{"compound": "isolated Bi adatom on Pt(111) at an A step (square microfacet)", "method": "transition-state theory on r2SCAN+rVV10 with PBEsol's prefactor", "remark": "this method missed its lab check on barriers; the slab's magnetism may be an artefact; the prefactor is assumed, and may be tenfold off", "step-down rate per path via exchange with a step-edge atom at 25 °C [s⁻¹]": 80, "step-down rate per path via exchange with a step-edge atom at 100 °C [s⁻¹]": 9400, "step-down rate per path via exchange with a step-edge atom at 250 °C [s⁻¹]": 2.2e+06, "step-down rate per path via exchange with a step-edge atom at 400 °C [s⁻¹]": 4.4e+07}
{"compound": "isolated Cu adatom on Ti(0001) at an A step (square microfacet)", "method": "transition-state theory on r2SCAN+rVV10 with PBEsol's prefactor", "remark": "this method missed its lab check on barriers; the prefactor is assumed, and may be tenfold off", "step-down rate per path via exchange with a step-edge atom at 25 °C [s⁻¹]": 2.6e+08, "step-down rate per path via exchange with a step-edge atom at 100 °C [s⁻¹]": 1.6e+09, "step-down rate per path via exchange with a step-edge atom at 250 °C [s⁻¹]": 1.3e+10, "step-down rate per path via exchange with a step-edge atom at 400 °C [s⁻¹]": 4e+10}